DFT results

r2SCAN+rVV10 predicts that Cu2GeSTe2 [Cc, No. 9] has a density of 5.76 g cm⁻³, an E_hull (compound itself excluded from the hull) of 69 meV atom⁻¹, an energy of cohesion of 3.55 eV per atom and an electronic DOS g(E_F) of 0.09 per eV per atom.
r2SCAN, from the Fermi surface predicts that Sc2SiSe [Cmcm] has a mean plasma energy ħω_p of 2.99 eV.
r2SCAN+rVV10 gives CDy2F2 [P-3m1, No. 164] a mean atomic volume of 14 A^3/atom.
HSE06 gives CuLaOTe [P4/nmm, No. 129] a theoretical band gap of 2.3 eV. When it is measured, the band gap is 2.4 eV (indirect).
r2SCAN predicts that Cd3O7Ti2 [Cmc2_1, No. 36] has a maximum directional lattice thermal conductivity at room temperature from the Boltzmann transport equation with r2SCAN of 2.59 W/m·K.
r2SCAN+rVV10 gives TlSe-type InGaSe2 [I4/mcm] a net magnetization of 0.0 Bohr magnetons per atom.
r2SCAN gives Pd7Zr [P4/mmm, No. 123] a modulus of rigidity (G) of 59 GPa and a Young's modulus (Y) of 160 GPa.
r2SCAN predicts that PdTc2Zr3 [P4/mmm, No. 123] has a mean atomic volume of 18 A^3/atom.